Ba3Ge2P4 [C2/c] | r²SCAN+rVV10 | calculated electronic band gap: 0.36 eV
LiCoFeO4 [Imma] | HSE | calculated electronic band gap: 2.94 eV
C7H12ClNO3S [P-1] | HSE | calculated electronic band gap: 4.21 eV
Nd3Si2S8Br [C2/c] | HSE (remark: 4f levels left out) | calculated electronic band gap: 3.66 eV
C22H28Cd3N2O14P2 [P-1] | HSE | calculated electronic band gap: 4.79 eV
Sr2RhTaO6 [I4/m] | GW (G0W0@r²SCAN) | calculated electronic band gap: 2.99 eV
AgPdSe4 [P2/m] | r²SCAN | calculated electronic band gap: 0.00 eV
CuCoTe4 [C2/m] | HSE | calculated electronic band gap: 0.00 eV
SrLaAuTe3 [Cmcm] | HSE | calculated electronic band gap: 1.42 eV
AgCrMo2O8 [P-3m1] | r²SCAN+U | calculated electronic band gap: 2.68 eV
BaMg2Ge2 [I4/mmm] | r²SCAN | calculated electronic band gap: 0.00 eV
Zn2GeBr6 [C2/c] | HSE | calculated electronic band gap: 3.60 eV